DFT results

[r2SCAN] tetragonal CsOs12Si10As2 (P4/mmm): compression modulus = 126 GPa